First-principles data

We ran r2SCAN+rVV10 on rhombohedral In2PbNaBr6 (#146) and found that its electron density-of-states effective mass is 4.5 m₀, its N_c at 300 K is 2.4e+20 per cm³, its energy separation to the next conduction band of the same spin is 1.81 eV, its effective hole mass is 1.0 m₀, its density of states effective mass of holes is 1.3 m₀ and its effective density of states at the valence band edge at 300 K is 3.7e+19 per cm³.

When monoclinic PtCuCl4 (#15) is calculated with r2SCAN+rVV10 shifted to the HSE06 gap, the principal refractive index at 589 nm (axis inclined 13° to c) is 1.77, the refractive index for 589 nm light polarised at an angle of 21° to the a-axis is 2.24 and the index of refraction for b-polarized light (589 nm) is 2.25.

We ran r2SCAN meta-GGA on TiNbMo (Fmm2) and found that its average Bader volume of Ti is 12.6 Å³, its average Bader volume of Nb is 18.5 Å³ and its average Bader volume of Mo is 19.1 Å³.

When orthorhombic InTi4C (#63) is calculated with r2SCAN meta-GGA, the ΔE_f is -0.46 eV atom⁻¹.

We ran r2SCAN+rVV10 on rhombohedral Cs6SI4 (#167) and found that its E_hull is 40 meV/atom, its cohesive energy is 2.85 eV atom⁻¹, its calculated density is 3.91 g/cm^3 and its energy of formation including the spin-orbit interaction is -1.610 eV atom⁻¹.

We ran HSE06 hybrid DFT on Ta2RuTe4 (P-1) and found that its calculated bandgap is 0.00 eV.

We ran r2SCAN meta-GGA on hexagonal Zr4AlC2Bi (#187) and found that its Zr 4d contribution to N(E_F) in states per eV per Zr atom is 0.37, its Al 3p contribution to N(E_F) in states per eV per Al atom is 0.11, its C 2p contribution to N(E_F) in states per eV per C atom is 0.038, its Bi 6s contribution to N(E_F) in states per eV per Bi atom is 0.016 and its Bi 6p contribution to N(E_F) in states per eV per Bi atom is 0.36.

We ran r2SCAN meta-GGA on Hf5Al3N (P63/mcm) and found that its Hf 5d PDOS per atom integrated over occupied states is 2.9, its occupied Hf 5d band centre relative to E_F is -2.04 eV, its Al 3p PDOS per atom integrated over occupied states is 2.4, its occupied Al 3p band centre relative to E_F is -2.18 eV, its N 2p PDOS per atom integrated over occupied states is 4.1 and its occupied N 2p band centre relative to E_F is -4.73 eV.

When tetragonal barium bismuth titanate is calculated with r2SCAN meta-GGA, the calculated bandgap is 2.13 eV. When BaBi4Ti4O15 (orthorhombic Aurivillius, Cmc21) is measured, the optical gap is 3.2 eV (direct, UV-vis absorption).

We ran r2SCAN meta-GGA on mcbirneyite (copper(II) orthovanadate) and found that its maximum spin moment within an atomic sphere is 0.67 μ_B.

When Sr2Ca2CuCo3O12 (Pm) is calculated with r2SCAN+U, the cell volume per atom is 10.9 A^3/atom.

We ran r2SCAN+rVV10 on rhombohedral BiRbSeS (#160) and found that its magnitude of the Bi quadrupole coupling constant is 15.6 MHz, its position of the highest-frequency peak in the bismuth NQR spectrum is 2.60 MHz, its EFG tensor eigenvalue V_zz for Se is -1.33 ×10²¹ V/m², its η of the EFG at Se is 0.00, its EFG tensor eigenvalue V_zz for S is -1.88 ×10²¹ V/m² and its η of the EFG at S is 0.00.

When monoclinic BaPTe3 (#14) is calculated with r2SCAN+rVV10, the shear modulus μ is 9.0 GPa, the E is 24.2 GPa, the negative ratio of transverse to axial strain is 0.35, the calculated density is 5.23 g/cm^3, the bulk modulus −V(∂P/∂V) is 26.2 GPa and the universal anisotropy factor A_U is 2.6.

When orthorhombic In2Au3Sr2 (#63) is calculated with r2SCAN meta-GGA, the wavelength of the reflectance dip is 420 nm and the reflectivity at the dip wavelength is 51 %.

We ran r2SCAN meta-GGA on tetragonal Zn6CaSi2 (#123) and found that its average Bader volume of Ca is 13.5 Å³, its average Bader volume of Zn is 15.0 Å³ and its average Bader volume of Si is 21.5 Å³.

When Ba3TeO6 (P21/c) is calculated with r2SCAN meta-GGA, the shear modulus μ is 31.2 GPa, the E is 84.8 GPa, the negative ratio of transverse to axial strain is 0.36, the calculated density is 6.17 g/cm^3, the bulk modulus −V(∂P/∂V) is 99.2 GPa and the universal anisotropy factor A_U is 2.1.

We ran r2SCAN meta-GGA on orthorhombic Pt2Ni (#71) and found that its magnitude of the Ni spin magnetic moment with spin-orbit coupling is 0.95 μ_B, its magnitude of the Pt spin magnetic moment with spin-orbit coupling is 0.37 μ_B and its net spin moment with SOC is 1.60 μB per formula unit.

We ran r2SCAN meta-GGA on PuPt3 (Pm-3m) and found that its magnetic moment at the Pu site is 4.34 μ_B and its magnetic moment at the Pt site is -0.07 μ_B.

When orthorhombic CuZrMg14 (#38) is calculated with r2SCAN meta-GGA, the density of electronic states at ε_F is 0.40 per eV per atom.

We ran r2SCAN meta-GGA on tetragonal Fe4Ta3Ti (#123) and found that its free-carrier plasma energy without interband screening is 4.48 eV, its unscreened plasma energy (minimum over polarisation directions) is 3.63 eV, its position of the lowest plasmon resonance is 20.94 eV, its solar absorptance of an opaque sample is 43 %, its daylight transmittance of a 10 nm film is 19 % and its hyperbolic bandwidth is 0.00 eV.

We ran r2SCAN+rVV10 on monoclinic C2H7N7O (#14) and found that its d_NN(H–N) is 1.01 Å, its d_NN(C–O) is 1.27 Å, its minimum N–N interatomic distance is 1.29 Å and its d_NN(C–N) is 1.33 Å.

We ran r2SCAN meta-GGA on rhombohedral Cr3Nb2Si (#166) and found that its K_0 is 238 GPa.

We ran r2SCAN meta-GGA on UB12H12 (P31c) and found that its shear modulus μ is 18.6 GPa, its E is 45.3 GPa, its negative ratio of transverse to axial strain is 0.22, its calculated density is 2.73 g/cm^3, its bulk modulus −V(∂P/∂V) is 27.0 GPa and its universal anisotropy factor A_U is 0.20.

We ran r2SCAN meta-GGA on Ir2PdGa3 (P4/mmm) and found that its average Ir Bader charge is -0.90 e, its average Pd Bader charge is -0.50 e and its average Ga Bader charge is 0.77 e.

When NpSbTe4 (C2/m) is calculated with r2SCAN+rVV10, the magnetization M is 0.00 μB per atom.

We ran r2SCAN meta-GGA on tetragonal RhTiHf2 (#123) and found that its wavelength of the reflectance dip is 420 nm and its reflectivity at the dip wavelength is 37 %.

When rhombohedral Er4Ba3O9 (#155) is calculated with r2SCAN meta-GGA, the hole effective mass in the ab plane is 5.2 m₀ and the m*_h,∥c is 1.9 m₀.

We ran r2SCAN meta-GGA on cubic PtNi4Hf (#216) and found that its Fermi-level DOS including spin-orbit effects is 0.65 per eV per atom and its E_coh (SOC) is 5.42 eV atom⁻¹.

We ran r2SCAN meta-GGA on Rb2Zr(AsO4)2 (P-3) and found that its hole effective mass in the ab plane is 16 m₀ and its m*_h,∥c is 24 m₀.

When tetragonal AuRb4O4 (#87) is calculated with r2SCAN meta-GGA, the electron effective mass in the ab plane is 6.6 m₀.

When monoclinic AuNiY2 (#11) is calculated with r2SCAN meta-GGA, the interband contribution to ε_2 at 0.5 eV is 51, the interband contribution to ε_2 at 0.75 eV is 56, the interband contribution to ε_2 at 1 eV is 33, the interband contribution to ε_2 at 1.25 eV is 26, the interband contribution to ε_2 at 1.5 eV is 19 and the interband contribution to ε_2 at 2 eV is 17.

We ran r2SCAN meta-GGA on orthorhombic AlGa6Mg2 (#38) and found that its Ga 4s PDOS per atom integrated over occupied states is 1.3, its occupied Ga 4s band centre relative to E_F is -5.60 eV, its Ga 4p PDOS per atom integrated over occupied states is 2.1, its occupied Ga 4p band centre relative to E_F is -3.87 eV, its Al 3p PDOS per atom integrated over occupied states is 2.1 and its occupied Al 3p band centre relative to E_F is -4.18 eV.